First-principles data

According to DFT-HSE06, InGa₂Al₂BAs₆ in Cm has an energy of mixing from Ga3Al2BAs6 and In3Al2BAs6 in the Cm structure of 3.975 meV/atom.